Simulation summary

Task: estimate the rev-vdW-DF2 result for CH2CC adsorbed on Al/Rh-terminated RhAl(110).
Answer: q_Bader(ads) -1.11 e, ΔWF on adsorption, 1.01 nm² per adsorbate -0.32 eV and highest harmonic vibrational frequency of the adsorbate 3095 cm-1

Q: What does ωB97X-D3(BJ) give for the post-reactive complex for TaI5 + AlH3 → TaHI4 + AlH2I (ligand exchange, gas phase) (in the singlet electronic state)?
A: The order of the additional iodine-aluminum bond between the two reacting species from Mayer analysis is 0.68 and the sum of Hirshfeld charges on the atoms of the first reactant is 0.04 e.

Q: What does LDA on r2SCAN+rVV10 geometries give for La in place of Zr paired with a vacancy of O at the 180° domain wall on (010) in polar orthorhombic (Pca21) ZrO2 (with the tetragonal pattern reversed and the polar layers in register, which is locally Pbca, charge +1, defect at (0, 0, 0) and (-0.25, -0.25, -0.25) of the non-polar parent's cell, 3-fold O site, one defect per 54 Å² of wall, wall moving with oxygen crossing the cation plane) (remark: not checked against measurements; the defect changes its form as the wall passes; a layer can be half reversed, so the wall's places are only nominal; uncorrected for its images' field, which can attract the wall)?
A: The easier-direction activation barrier for a domain-wall step across the defect is 0.645 eV, the migration barrier for the domain-wall step through the defect, harder direction is 1.850 eV, the largest overall uphill energy for the domain wall to get past the defect, easier of the two directions is 0.782 eV and the ΔE_barrier for the DW to pass the defect, overall, harder direction is 1.981 eV.

Task: estimate the ωB97X-D3(BJ) result for gaseous CdH2 (name: cadmium dihydride).
Answer: Cd–H distance (center to ligand) 1.677 Å and H–Cd–H angle 180 °

Task: estimate the transition-state theory on r2SCAN+rVV10 result for the reaction [C6H13S]* + HfCp(NMe2)3 → NMe2* + [C6H13S]Hf(C5H5)(NMe2)2 (HfCp(NMe2)3 = (cyclopentadienyl)tris(dimethylamido)hafnium) at a full inhibitor layer of hexanethiol (bound by HexSH + OH* → C6H13S* + H2O; 4.2 per nm²) on amorphous HfO2 with 6.7 OH per nm² (1.19 nm² cell, gas at 10 Pa) (remark: not checked against measurements; a higher saddle may lie on the way; from a constrained structure, not a true saddle; in the adsorbed product the ligand only bridges to the surface; one patch of a glass that a learned potential made; other bonds change too; with estimated vibrations).
Answer: common logarithm of the rate coefficient for the reverse process (per second) at 250 °C 10.7

Task: estimate the r2SCAN+rVV10 result for one Ar atom in Si32C16O48H32 model of organosilicate glass (SiCOH) in which one bridge in four is CH2 (at the limiting aperture of a single model cell, centered 1.65 Å from the closest atom of the undeformed glass, with a nearest contact of 2.33 Å from diffusant Ar to network H) (remark: not checked against measurements; the glass is a bond-switching model).
Answer: permeation activation energy EP (maximum along the most favorable pathway through the glass, measured from the free gas) 0.31 eV, percolation barrier for diffusion through the glass, measured from the deepest site 0.53 eV and ZPE correction to the activation energy of permeation 0.02 eV

Q: What does LAK ΔSCF on r2SCAN geometries give for an O atom (neighbours In at 2.10 Å (which has 5 O), In at 2.21 Å (6 O), In at 2.21 Å (6 O); 2.48 Å from the defect) at an O vacancy (charge +2; the missing O was bonded to 3 In; nearest metals In at 2.5 Å, In at 2.7 Å, In at 2.8 Å, In at 2.9 Å and In at 3.6 Å) in amorphous In2O3 (remark: not checked against measurements; a learned potential made the glass; without the cell's charged background, about 0.2 eV higher per unit of positive charge)?
A: The EB(O 1s) − ⟨EB(O 1s, defect-free film)⟩ is -0.51 eV.

Task: estimate the LC-ωPBE-D3(BJ)/SMD//B3LYP-D4 result for the aqueous-phase reaction between H2O and SiHBr(SiH3)2 forming HBr and SiH(OH)(SiH3)2 (undissociated solutes at 1 mol L⁻¹ in pure water, no explicit solvent molecules) (remark: checked against only a few measurements).
Answer: ΔrG(25 °C) 21.7 kJ mol⁻¹

Q: What does PBEsol ΔSCF on HSE06 geometries give for a Si atom (bonded to 4 Si at 2.33 to 2.48 Å; 2.6 Å from the defect's centre; 3.6 Å into the Si from the interface) at interstitial H (charge -1; 2.5 Å into the Si from the interface) in a stack of SiO2 on Si(001) (model 2) (remark: atoms' shifts narrowly missed their lab check; one small model of the interface; the frozen core made Si's shifts 12% too large in test molecules)?
A: The Si 2p BE shift (zero at the mean line inside defect-free Si) is -0.69 eV, the ΔE_init(Si 2p) relative to the mean binding energy inside the defect-free Si is -0.68 eV and the final-state shift ΔEFS(Si 2p) from the mean line inside defect-free Si is -0.01 eV.

Q: What does ωB97M-V//PBE0-D3(BJ) give for the gas-phase reaction MoO2Cl2 + H2 → MoO2HCl + HCl (remark: not checked against measurements)?
A: The reaction enthalpy at 298 K is 112.6 kJ mol⁻¹, the free energy change ΔG for the reaction at 298 K, 1 bar is 103 kJ mol⁻¹, the free energy change ΔG for the reaction at 500 K, 1 bar is 96 kJ mol⁻¹ and the free energy change ΔG for the reaction at 700 K, 1 bar is 91 kJ mol⁻¹.

Task: estimate the PBEsol result for Si replacing Al at the coincidence interface between NiAl(110) and Ru(0001) (A = 0.93 nm² per solute, coincidence lattice of 8:15 surface meshes, azimuthal rotation 30°, Ru strained by -0.2% and -2.2%) (remark: the same calculation in r2SCAN missed its lab check; an idealized interface, with no sites tried inside the Ru; the conductor would break within itself first).
Answer: ΔW_sep per solute atom (Rice-Wang), solute on the Ru fracture surface, negative for embrittlement 1.69 eV

Q: What does r2SCAN ΔSCF give for an O atom (neighbours In at 2.11 Å (which has 6 O), In at 2.16 Å (5 O), In at 2.17 Å (6 O), In at 2.37 Å (6 O)) in amorphous InGaZnO4 of low density (5.24 g/cm³) (defect-free, quenched sample 8) (remark: not checked against measurements; a learned potential made the glass)?
A: The EB(O 1s) − ⟨EB(O 1s, defect-free film)⟩ is -0.22 eV.

Task: estimate the r2SCAN on r2SCAN+rVV10 geometries result for a polar o-phase (Pca21) Hf0.5Zr0.5O2 (011) film with 8 layers of metal ions and vacuum on both sides (polar c axis, layer-by-layer Hf/Zr ordering, OH⁻ and H⁺ adsorbed on the positive and negative faces respectively, each at 1 per 37 Å²) (remark: not checked against measurements; rough, as the bare film leaves this phase).
Answer: total-energy change per pair of compensating surface charges, relative to the bare film, with H2O consumed (negative if favored) -1.056 eV

Q: What does r2SCAN+rVV10 give for the reaction Si2H6(g) → Si2H5* + H* (dissociative adsorption) at two neighbouring rebonded atoms at a step's foot (bare Si and bare Si) on clean Si(001)-(2×1) terraces separated by rebonded SB steps (surface cell area 4.73 nm²) (remark: a structure isn't fully relaxed; the steps were kept buckled, though a level form with spins is lower in some methods)?
A: The zero-point vibrational contribution to the energy of reaction, with the separated reactants as the zero of energy and the product as the final state is 0.06 eV.

Task: estimate the r2SCAN+SOC + Boltzmann transport result for InPdLi2 (space group F-43m) (remark: the same calculation in r2SCAN missed its lab check).
Answer: intrinsic (phonon-limited) resistivity ρ at 295 K 8.42 uOhm cm, intrinsic (phonon-limited) resistivity ρ at 373 K 10.9 uOhm cm and intrinsic (phonon-limited) resistivity ρ at 673 K 20.1 uOhm cm

Task: estimate the LAK ΔSCF on r2SCAN geometries result for a Ga atom (with a share of the trapped electrons; neighbours O at 1.83, 1.88 and 1.95 Å; nearest metal Ga at 2.87 Å; 1.61 Å from the defect) at an O vacancy (charge 0; the missing O was bonded to 2 Ga and 1 Zn; nearest metals Ga at 1.6 Å, Ga at 1.7 Å, Zn at 1.8 Å, Ga at 3.7 Å and Zn at 3.9 Å) in amorphous In-Ga-Zn oxide (In:Ga:Zn = 1:3:2) (remark: not checked against measurements; a learned potential made the glass).
Answer: EB(Ga 2p) − ⟨EB(Ga 2p, defect-free film)⟩ -0.39 eV

Q: What does HSE06 give for the polar Pca2₁ phase of Hf0.5Zr0.5O2 with 18.8 cat.% Cr and compensating vacancies on 4.69% of O sites (unstressed, one Hf13Zr13Cr6O61 special quasi-random structure, single-domain, long axis labelled 1, positive 3 along the polarization relative to the fluorite parent phase) (remark: not checked against measurements)?
A: The elastic tensor component C44 is 79 GPa, the elastic tensor component C55 is 42 GPa and the elastic tensor component C66 is 80 GPa.

Task: estimate the r2SCAN on r2SCAN+rVV10 geometries result for a surface Rh atom (bonded to 9 Rh, and to S of the adsorbate; 0.1 Å above the adsorbate-free surface's top heavy atom; one of 2 alike) beside intact adsorbed H2S on bare Rh(111) slab (coverage 1.01 × 10¹⁴ cm⁻²) (remark: at best metastable, as a reacted form is lower).
Answer: ground-state Bader charge of Rh -0.01 e and atoms-in-molecules (AIM) charge on Rh with the core vacancy present and its charge counted -0.11 e

Task: estimate the r2SCAN+rVV10 result for layered hexagonal Al0.83Sc0.17N alloyed with La (8.33% of the cation sublattice), flat layers imposed (stress-free, Al36Sc8La4N48 SQS supercell, one configuration) (remark: not checked against measurements).
Answer: ΔE relative to wurtzite 209.5 meV per formula unit

Q: What does LDA give for layered hexagonal Ga0.75Sc0.25N alloyed with Gd (8.33% of the cation sublattice), flat layers imposed (stress-free, Ga32Sc12Gd4N48 SQS supercell, one configuration) (remark: not checked against measurements)?
A: The lattice parameter a is 3.450 Å and the cell length c is 4.567 Å.

Q: What does transition-state theory on rev-vdW-DF2//r2SCAN+rVV10 give for the reaction Mo(NtBu)2(NMe2)2 → Mo(NtBu)2(NMe2)* + NMe2* (Mo(NtBu)2(NMe2)2 = bis(tert-butylimido)bis(dimethylamido)molybdenum) at a full inhibitor layer of butylphosphonic acid (bound by BuPO3H2 → PC4H10O3* + ½ H2; 5.9 per nm²), less one molecule per cell, on Mo(110) (clean surface) (10 Pa gas pressure, 1.54 nm² cell) (remark: not checked against measurements; a surface atom is drawn up, over an unknown barrier; from a constrained structure, not a true saddle; its electronic state is in doubt; the final products' energy is unknown; the inhibitors move aside, over an unknown barrier; the reference layer relaxed to a lower form; the top may be a constrained point on the way into the layer; with estimated vibrations)?
A: The log10(r_net / s⁻¹) per site at 150 °C, competing reactions neglected is -101.9, the log10(r_net / s⁻¹) per site at 250 °C, competing reactions neglected is -83.6 and the log10(r_net / s⁻¹) per site at 350 °C, competing reactions neglected is -71.2.

Q: What does PBEsol give for the Ca2HfO4 member of the Ruddlesden-Popper homologous series (stress-free, space group Pbca, the ideal Ruddlesden-Popper cell's axes a ≤ b) (remark: not checked against measurements)?
A: The average bond angle at anions shared by neighboring octahedra is 147.4 ° and the maximum deviation of the cell angles from 90° is 1.3 °.

Q: What does r2SCAN+rVV10 give for zb-GaN:Ca,Ta with Ca on 8.33% and Ta on 4.17% of cation sites (stress-free, Ga42Ca4Ta2N48 SQS supercell, one configuration)?
A: The ECN(Ga) is 3.9, the average first-shell bond length of Ga is 1.951 Å, the ECN(Ta) is 4.0, the average first-shell bond length of Ta is 1.948 Å, the ECN(Ca) is 4.0 and the average first-shell bond length of Ca is 2.242 Å.

Task: estimate the r2SCAN+rVV10 result for the reaction Cl* + H* → HCl(g) (recombinative desorption) at two neighbouring rebonded atoms at a step's foot (Si-Cl and Ge-H) on otherwise clean Si(001)-(2×1) with rebonded SB step edges (surface cell area 4.73 nm²) (remark: this method missed its lab check on barriers; a structure isn't fully relaxed; no saddle was found; the steps were kept buckled, though a level form with spins is lower in some methods).
Answer: reaction barrier 2.62 eV